Calculated properties

According to r2SCAN+rVV10, Cu(OH)Br (P-1) has a formation enthalpy of -0.7 eV per atom.
According to r2SCAN+rVV10, Sc2SnO5 (C2/c) has a calculated minimum vertical gap between the valence and conduction bands of 3.64 eV.